Computed values

| Compound | Space group | Method | Remark | Magnetic moment [Bohr magnetons per atom] |
|---|---|---|---|---|
| BiPd2Pa | Fm-3m | DFT-r2SCAN | the magnetic order is undecided | 0.0 |
| RhBa2 | Fm-3m | DFT-PBE | - | 0.0 |
| CsRhP | P4/nmm | vdW-DF3-opt2 | - | 0.0 |
| Cs6S11 | Cm | r²SCAN+rVV10 | - | 0.0 |
| PdSr | Cmcm | DFT-r2SCAN | - | 0.0 |
| Re2P | Pnma | DFT-r2SCAN | - | 0.0 |
| TaAgS3 | Cmcm | DFT-r2SCAN | - | 0.0 |
| Pt3Pd4Ni2V | P4/mmm | DFT-r2SCAN | the magnetic order is undecided | 0.1 |